Calculated properties

TaW2Mo (#216), neutral molybdenum-on-tungsten antisite defect (next to 4 Mo and 4 W), supercell size: 32 atoms, reference: pure elements by TM (remark: doubtful: it includes the strain energy of another functional's geometry) => defect formation energy 0.1 eV
hafnium germanate (HfGeO4) (#125) by DFT-r2SCAN => lattice parameter a 5.106 Å, cell length c 4.689 Å
MgCd2Se3 (#12), (1 0 0)-oriented surface, 11.8 Å thin film by DFT-PBEsol => surface energy γ 0.6 J m-2
LaZn2In (#51), (0 0 1)-oriented surface, 15.3 Å thin film by DFT-PBEsol => N(E) within ~0.2 eV of EF 0.493 states/eV per atom
KLi2As (#166), neutral lithium monovacancy, 52-atom supercell by DFT-r2SCAN => average outward breathing displacement of the defect's nearest neighbours -0.034 Å, largest displacement of a host atom 0.272 Å
rubidium tin trichloride (RbSnCl3) (#38), (0 1 0)-oriented surface, 15.2 Å thin film by HISS (remark: doubtful: the cells may differ in a second way, such as a distortion that only some of them made, so their differences needn't come from the stated change) => IP 5.9 eV
BeCd3Zn2Te6 (#1), neutral tellurium monovacancy (site 4 of 6), 24-atom supercell by DFT-HSE06 => calculated largest eigenvalue gap in the neighborhood of the Fermi level 1.812 eV, calculated HOMO-LUMO energy gap ΔEHL 1.812 eV
NiNbO4 (#12) by DFT-HSE06 => calculated band-gap energy 0.0 eV
Ir2CoPt (#99), (1 1 0)-oriented surface, 5.7 Å thin film by DFT-r2SCAN (remark: doubtful) => WF 5.3 eV
Cu2ZnSiSSe3 (#1), neutral copper monovacancy, supercell size: 40 atoms, reference: pure elements by r²SCAN+SOC (remark: doubtful: it includes the strain energy of another functional's geometry) => defect formation energy 0.3 eV
PdTl2F6 (P-3m1), (10-11) surface, 10.4 Å film by DFT-PBEsol => surface energy γ 0.1 J m-2
ordered Hf0.2Ti0.8N (#71), (0 1 0)-oriented surface, 4.3 Å thin film by DFT-PBEsol => N(E) within ~0.2 eV of EF 0.580 states/eV per atom